First-principles data

Q: What does r²SCAN with HSE06 band edges give for a Pt-on-B substitution (PtB) in cubic boron nitride (remark: not converged with the cell's size; spin-orbit coupling matters here, and is left out; less sure for a partly filled d or f shell; a charge may not be stable; an unsure finite-size correction; the host's gap may be too narrow)?
A: The transition level above valence band (-2/-3) is 5.70 eV and the transition level below conduction band (-2/-3) is 0.09 eV.